Formula, Symmetry, Case, Method, Remark, Result
GaAl7N8, Cm, "Sr_Al, ordered compound, not a random alloy, Wyckoff site 2a, 4 × N at d_avg = 1.90 Å", DFT-HSE06, a charge may not be stable; a lower state may be missing; the host's gap may be too narrow; not checked against measurements, transition level above valence band (+2/+1) 0.06 eV; transition level below conduction band (+2/+1) 5.17 eV
hydrogenated amorphous silicon carbide (SiC:H) with 42% H (modelled as Si40C44H60), -, "reaction Si-C + HBr → Si-Br + H-C of one molecule with one Si-C bond, at one 1.88 Å bond picked as typical, with the attacked Si bonded to 4 C, and the leaving C to 2 H and 2 Si at angles of 107°, 108° and 111° to the bond", PBE0-D3(BJ) on r²SCAN+rVV10 geometries, the same calculation in r2SCAN+rVV10 missed its lab check on reaction energies; the glass is a bond-switching model, "reaction energy (from the free gas and the empty glass, negative if favourable) 1.21 eV"
aqueous cleavage of the Si-O bond of Si(SiH3)3-OH (a cluster model of silicon) by OH⁻, -, "3 additional explicit water molecules, 1 M etchant, associative mechanism", LC-ωPBE-D3(BJ)/SMD//B3LYP-D4, this method missed its lab check, "Gibbs energy barrier at 25 °C (largest rise from the reactants or any minimum reached first) 57.0 kJ/mol; log10 of the Eyring rate per bond in s⁻¹ (25 °C, 1 mol/L of etchant) 2.8"
cubic diamond (C), -, "Hg_C, charge -1, spin 1/2, about C3v symmetry, nucleus: C with 4 C at 1.54 to 1.57 Å, 4.7 Å from the atom with the most spin, mean of 3 alike", DFT-HSE06, -, principal ¹³C hyperfine value (smallest in size) 7.05 MHz; principal ¹³C hyperfine value (middle in size) 7.19 MHz; principal ¹³C hyperfine value (largest in size) 9.02 MHz; core-polarization part of the isotropic ¹³C hyperfine coupling -0.37 MHz
SnO2, P42/mnm, "rutile structure, shear on the (001) plane in the [010] direction, remaining stresses relaxed to zero", DFT-r2SCAN, -, distance between the Sn-O neighbours that the load stretches most (at 35.9% shear strain) 2.203 Å
"hydroxylated α-cristobalite SiO2(101) (single silanols, 4.9 OH/nm²)", -, "reaction O-GaEt2* + OH → O-GaEt(CH2CH2)* + H2O (hydrogen abstraction by a radical; following O-H* + GaEt3 → O-GaEt2* + C2H6; the grafted Ga is bonded to one O and one OH of the surface), 1.63 nm² supercell", HSE06-D3(BJ)//r²SCAN+rVV10, -, "theoretical gap of the thin slab with its surface states (before the step) 5.45 eV; highest occupied level of the slab (before the step, relative to vacuum) -6.72 eV; lowest unoccupied level of the slab (before the step, relative to vacuum) -1.28 eV; theoretical gap of the thin slab with its surface states (after the step, with any gaseous product gone) 3.00 eV; highest occupied level of the slab (after the step, with any gaseous product gone, relative to vacuum) -4.64 eV; lowest unoccupied level of the slab (after the step, with any gaseous product gone, relative to vacuum) -1.64 eV"
TaN, P-6m2, "Sb migration by the vacancy mechanism, on N's site, paired with a vacancy of N, rich limits set by the pure elements or spontaneous vacancies, ignoring other compounds", DFT-r2SCAN, this method missed its lab check; a structure wasn't relaxed in its final electronic state; diffusion in real samples may be far faster, activation energy of diffusion with equilibrium vacancies (Ta-rich) 6.69 eV; activation energy of diffusion with equilibrium vacancies (N-rich) 9.34 eV
HfO2, Pca21, "(La_Hf–La_Hf) defect complex, charge -1, spin 1/2, about C1 symmetry, nucleus: O with 2 Hf at 1.99 to 2.13 Å, 1 O at 2.25 Å and 1 La at 2.58 Å, 2.25 Å from the atom with the most spin", DFT-HSE06, this charge is never the stable one; the defect's images may have set the spin's place; the electron may be partly the host's own, net p spin on the atom (in its PAW sphere) 0.362 electrons
amorphous In-Ga-Zn oxide (In:Ga:Zn = 3:1:1), -, "O atom (bonded to 3 In at 2.10 to 2.15 Å), defect-free, quenched sample 8", r²SCAN with semicore states, such values missed their lab check; a learned potential made the glass, quadrupole coupling C_Q of ¹⁷O 3.21 MHz
reaction Ru(CH3)Cp(CO)2* → RuCp(CO)2* + CH3* on Ru(0001) precovered with 7.5 CO per nm², -, surface cell area 1.59 nm², RPBE//rev-vdW-DF2, "the reactant is unbound in this method, so this means little", activation barrier from the adsorbed reactant 0.47 eV
"H-transfer step from adsorbed CH2OH to the Ir(100) surface, CH2OH* → HCHO* + H*", -, -, harmonic transition-state theory on rev-vdW-DF2, this method missed its lab check on barriers, "log10 of the forward rate constant in s⁻¹ (200 °C) 8.9; log10 of the forward rate constant in s⁻¹ (300 °C) 9.6; log10 of the forward rate constant in s⁻¹ (400 °C) 10.1; log10 of the backward rate constant in s⁻¹ (300 °C, per site at unit coverages) 5.0"
ZnTe, F-43m, K on Zn's site, DFT-HSE06, not checked against measurements, highest stable charge 1 e; lowest stable charge -1 e
"NiCl adsorbed on the Ni-precovered (22.4 nm⁻²), Al/Ni-terminated (110) surface of NiAl", -, surface cell area 0.94 nm², optB88-vdW//rev-vdW-DF2, "the same calculation in rev-vdW-DF2 missed its lab check on clean surfaces; the surface itself rearranges; the layer rearranges into a higher form than its reference, and a lower one may exist; an adsorbed state may be short-lived", "formation energy (against Ni(s), HCl(g) and H2(g)) -1.47 eV; change in adsorption energy from the clean surface (positive if weaker) -0.88 eV"
SiH2CH3 adsorbed on Si-terminated tetragonal MoSi2(112) precovered with 5.6 I per nm², -, 1.24 nm² cell, rev-vdW-DF2, "the layer rearranges into a higher form than its reference, and a lower one may exist; the search may have missed a lower arrangement of the layer", shortest bond from adsorbate Si to surface Si 2.49 Å; shortest bond from adsorbate Si to surface Mo 2.57 Å; shortest bond from adsorbate H to surface Si 1.66 Å; C-H bond length within the adsorbate 1.10 Å; C-Si bond length within the adsorbate 1.88 Å; longest Si-H bond length within the adsorbate 1.68 Å
Ge4Se3S, P-1, "Si_i, ordered phase of the alloy", DFT-HSE06, a lower state may be missing; a further charge may be stable; this method missed its lab check, lowest stable charge -2 e
non-crystalline InGaZnO4, -, "reaction In-O + H2S → In-SH + H-O of one molecule with one In-O bond, at one 2.07 Å bond picked for a low transition state and for a low product, with the attacked In bonded to 5 O, and the leaving O to 1 Zn, 2 Ga and 1 In at angles of 93°, 117° and 129° to the bond, before the molecule comes", r²SCAN+rVV10, a learned potential made the glass, Bader charge of the attacked In 1.90 e; Bader charge of the leaving O -1.28 e